ScPtSn (space group F-43m)
functional: DFT-r2SCAN
net spin moment: 0.00 μB per atom

tetragonal Br2Cl4TeTl2 (space group I4/m, no. 87)
functional: r2SCAN+rVV10
formation energy per atom: -0.92 eV per atom

KCr3As3 (space group P21/m), no spin
functional: r2SCAN+rVV10
volume: 20.5 Å³/atom

monoclinic CrI6Li3 (space group C2/m, no. 12)
functional: r2SCAN+rVV10
theoretical density: 4.64 g/cm³
E_compound − E_competing phases: 32 meV/atom
E_coh per atom: 2.78 eV per atom

tetragonal AlLiS4Zn2 (space group I-4, no. 82)
functional: G0W0@r2SCAN
calculated Eg,dir − Eg (G0W0, no excitonic effects): 0.00 eV

orthorhombic CdF7HfK (space group Cmcm, no. 63)
functional: r2SCAN+rVV10
theoretical density: 4.98 g/cm³
E_compound − E_competing phases: 29 meV/atom
E_coh per atom: 4.98 eV per atom

NaAgO2 (space group C2/m)
functional: DFT-HSE06
calculated smallest direct band-gap energy Eg,dir: 2.68 eV

FeMoO3 (space group Pnma)
functional: r2SCAN+U
maximum local moment m_max: 3.37 μ_B
net magnetization: 0.43 T
energy change from FM to the most stable non-FM ordering: -54 meV per magnetic atom

rock salt lead selenide
functional: HSE06 with spin-orbit coupling
difference between the direct and fundamental band gaps (HSE06+SOC): 0.00 eV
SOC-induced band gap narrowing (HSE06): 0.57 eV

monoclinic Bi2ClLuSe4 (space group C2/m, no. 12)
functional: r2SCAN+D3
theoretical density: 7.13 g/cm³
E_compound − E_competing phases: 71 meV/atom

cubic F6ReSn (space group Fm-3m, no. 225)
functional: DFT-r2SCAN
theoretical density: 4.26 g/cm³
E_compound − E_competing phases: 24 meV/atom
E_coh per atom: 4.31 eV per atom

K3Ni2Br4Cl3 (space group Immm)
functional: r2SCAN linear response, Monte Carlo
linear-response Néel temperature TN: 316 K